First-principles data

## half-Heusler magnesium silver antimonide, substitutional S impurity at the Sb site, 1 out of 8
PET-MAD-S 1.6 (machine-learned potential) results
ΔE_sub: 0.08 eV

## Ga2TeSe in R-3m, no. 166, (11-20) face, film thickness 5.9 Å
PBE+D3(BJ) results
remark: doubtful
density of states N(E) averaged over approximately E_F ± 0.2 eV: 0.490 states/eV per atom

## alpha-caesium bifluoride, neutral H vacancy defect, 32-site supercell
HSE06@PBE results
calculated max. energy gap near E_F: 4.203 eV
calculated occupied-unoccupied gap: 4.201 eV
net magnetic moment of the simulation cell (spin only): 1 Bohr magnetons
max. atomic spin moment m_s: 0.376 Bohr magnetons

## Ba2Na8KCs in P3m1, no. 156
PBEsol results
calculated band gap E_g: 0.00 eV

## Co2Cr in I4/mmm, no. 139, (001) face, film thickness 10.3 Å
PBEsol results
remark: doubtful
γ_surf: 3.06 J m-2

## Cd2SeS in Pmn21, (100) surface, 8.6 Å film
revTPSS results
remark: doubtful: it includes the strain energy of another functional's geometry
γ_surf: 0.30 J m-2

## TaWMo3P5 in P3m1
PBE results
density of states N(E) averaged over approximately E_F ± 0.4 eV: 0.411 states/eV per atom

## Si2CGe in P63mc, no. 186, substitutional B impurity at the C site, 1 out of 8
GFN1-xTB (tight binding) results
density of states N(E) averaged over approximately E_F ± 0.4 eV: 0.105 states/eV per atom